Computed values

gaseous Hf(CF3)(NMe2)3⁻ (doublet, anion of: tris(dimethylamido)(trifluoromethyl)hafnium) was studied in ωB97X-D3(BJ) (remark: the ion is at best metastable), where its min. Hirshfeld spin pop., single NMe2 ligand equals 0.04 and its maximum Hirshfeld spin population on a single dimethylamido ligand equals 0.07.